DFT results

Si(001)-(2×1):H surface with SB steps of the rebonded type, bare only at the reaction site, reaction C2H2(g) → C2H2* (addition to dangling bonds; one C atom bonds to each site) at the two atoms of the upper terrace's last dimer (bare Si and bare Si), A = 4.73 nm² per surface cell by r²SCAN+rVV10 (remark: one of the step's bonds has already formed) => zero-point correction to the adsorption energy before reaction 0.04 eV